NaHCl2 (Pnnm, orthorhombic), [010] axis strained uniaxially by +3% by evGW0@r2SCAN => calculated band gap E_g 8.89 eV
Sc4RuCo3 (P4/mmm, tetragonal) by DFT-HSE06 => calculated band gap E_g 0.00 eV
Cd2PbSe2Te (P3m1), on the lattice of Cd2HgSe2Te by DFT (LDA) => calculated band gap E_g 0.48 eV
Li10Zn4O9 (P42/nmc) by r2SCAN+D3(BJ)-ATM => calculated band gap E_g 2.98 eV